When monoclinic Mg2GeSiO6 (Cc, #9) (uniaxial strain ∥ [010]: +2.4%) is calculated with HSE06@PBE, the computed band-gap energy is 5.49 eV.